DFT results

compound, space group, case, method, remark, result
yttrium fluoride YF3, P6_3/m, Ca(Y), r²SCAN with HSE06 band edges, further charges may be stable, unpaired electrons (charge 0) 1; unpaired electrons (charge -1) 0.00
Sr2GaGeN, P21/m, "Si on Ga's site, in the growth that favours it most", r²SCAN with HSE06 band edges, -, formation energy with Fermi level at valence band top (charge +1) 1.17 eV; formation energy with Fermi level at valence band top (charge 0) 1.65 eV
ordered Mg0.75Zn0.25O, Cm, "v(O), site 2a at 0.3 0 0.3, in the growth that favours it most", r²SCAN with HSE06 band edges, further charges may be stable, formation energy with Fermi level in mid gap 1.67 eV
intermetallic CoIrZn6, Pmm2, "(001) face, terminated by 2 Zn over CoZn", r2SCAN, -, work function 4.48 eV
barium silver arsenide BaAgAs, P6_3/mmc, Ge(As), r²SCAN+rVV10 with HSE06 band edges, -, transition level above valence band (0/-1) 0.01 eV; transition level below conduction band (0/-1) 0.68 eV
cubic O3Y2, -, v(O)-v(Y) associate, PBE0, -, transition level above valence band (-1/-2) 4.73 eV; transition level above valence band (-2/-3) 5.80 eV
CoEu2O14S2Te2, P-1, -, r2SCAN, -, formation energy -1.89 eV/atom
ordered PbZr0.25Ti0.75O3, I4mm, "(310) face, terminated by a half-occupied layer of O over Pb2Ti2O2, from the bulk band edges", HSE06, -, electron affinity 3.20 eV
In4As3P, Pmm2, "O on As's site, site 2g at 0 0.25 0.75", r²SCAN+rVV10 with HSE06 band edges, -, transition level above valence band (+1/0) 0.63 eV; transition level below conduction band (+1/0) 0.00 eV
Hf2NbSi2, P4/mbm, "(110) surface, ending in half a plane of Si over Hf and, on the other side, ending in half a plane of Si over Hf2Si2", r2SCAN, -, mean surface energy 2.57 J/m²; mean tensile surface stress averaged over directions 2.2 N/m
mercury zinc selenide HgZn2Se3, Cc, "(33-1) face, terminated by HgZn2Se2 over Se, from the bulk band edges", HSE06, -, ionization energy 6.05 eV
calcium magnesium boride CaMgB14, Imma, "(010) face, terminated by a half-occupied layer of CaMg over B, from the bulk band edges", r2SCAN, -, ionization energy 3.95 eV
C2NV6, P-31m, "(10-10) face, terminated by V2C over V2C", r2SCAN, -, work function 3.49 eV
4H-SiC, P63mc, "Ca on Si's site, site 2a at 0 0 0", r²SCAN with HSE06 band edges, -, zero phonon line (hole capture at charge -2) 1.76 eV; relaxation energy (hole capture at charge -2) 0.28 eV; mean phonon energy (hole capture at charge -2) 66 meV; lower bound on the Huang Rhys factor (hole capture at charge -2) 4.3; classical barrier to nonradiative capture (hole capture at charge -2) 1.93 eV; emission peak if radiative (hole capture at charge -2) 1.47 eV
barium gadolinium oxide Ba3Gd2O7, I4/mmm, "(001) face, terminated by O over Ba", r2SCAN, -, tensile surface stress averaged over directions 1.0 N/m
calcium scandium titanium oxide CaSc2TiO6, R3, "Zr(Sc), site 3a at 0 0 0.22", r²SCAN with HSE06 band edges, further charges may be stable, emission width at 300 K (hole capture at charge 0) 0.67 eV
intermetallic Ba8Rh3Pt, R-3m, -, r²SCAN+rVV10, -, layer strain when freed -0.7 %; layer spacing in the crystal 7.02 Å; shortest contact between layers 4.62 Å
Ca6NbO8, Fm-3m, "(100) surface, ending in Ca2NbO4 over O, from the bulk band edges", r2SCAN, -, electron affinity 2.31 eV
double perovskite O6SbScSr2, P2_1/c, "v(Sr), in the growth that favours it most", r²SCAN with HSE06 band edges, -, formation energy with Fermi level at valence band top (charge +2) 3.19 eV; formation energy with Fermi level at valence band top (charge +1) 3.53 eV; formation energy with Fermi level at valence band top (charge -1) 4.79 eV; formation energy with Fermi level at valence band top (charge -2) 6.02 eV
H3NNaO3P, P6_3, S(N), DD-RSH-CAM, -, transition level above valence band (+1/-1) 6.29 eV; transition level below conduction band (+1/-1) 3.70 eV
Cl2O2W, Pmc2_1, W(i), r²SCAN+rVV10 with HSE06 band edges, -, zero phonon line (electron capture at charge +4) 1.80 eV; relaxation energy (electron capture at charge +4) 0.01 eV; emission peak if radiative (electron capture at charge +4) 1.79 eV; emission width at 300 K (electron capture at charge +4) 0.05 eV
potassium cobalt oxide K6Co2O5, P4_2/mnm, "(110) face, terminated by K over K6Co2O6, from the bulk band edges", HSE06, -, electron affinity -0.15 eV
indium oxide In2O3, -, "interstitial N diffusion, bixbyite, charge state +3", RPA+ on HSE06's orbitals, this method missed its lab check, migration barrier (in all three dimensions) 0.98 eV
H2O3PRb, P2_1/c, "Ba(Rb), site 4e at 0.05 0.02 0.23, in equilibrium with the phases into which the crystal would decompose", r²SCAN with HSE06 band edges, -, formation energy with Fermi level in mid gap 0.74 eV
antiperovskite Mn3PtN, Pm-3m, "(110) surface, ending in half a plane of Mn over MnPtN", r2SCAN, -, work function 3.62 eV
alpha-IrSn4, -, "(10-10) face, terminated by Sn over Ir", r2SCAN, -, work function 4.36 eV
CdZn4O5, I-4m2, Dy on Cd's site, HSE06, 4f levels left out, transition level above valence band (+1/0) 1.86 eV; transition level below conduction band (+1/0) 0.02 eV
TiGe2O6, C2/c, "O vacancy, site 8f at 0.13 0.52 0.44", r²SCAN with HSE06 band edges, -, unpaired electrons (charge +2) 0.00; unpaired electrons (charge 0) 0.00; unpaired electrons (charge -1) 1; unpaired electrons (charge -2) 0.00
nickel germanide NiGe, C2/m, "(31-2) face, terminated by 2 Ge over Ni", r2SCAN, -, outer atoms move out from slab middle (Ge) 0.04 Å
B2InO6Y, R-3, "(01-12) face, terminated by a half-occupied layer of O over a half-occupied layer of B2O2, a half-occupied layer of O and YIn, from the bulk band edges", HSE06, -, electron affinity 2.94 eV
manganese tantalum sulfide MnTa4S8, P6_3/mmc, "(0001) face, terminated by a half-occupied layer of Mn over 4 S", r2SCAN, -, outer atoms move out from slab middle (Mn) -0.34 Å
HgCd3Te4, I-42m, interstitial Te, r²SCAN+rVV10 with HSE06 band edges, -, emission width at 300 K (electron capture at charge +1) 0.23 eV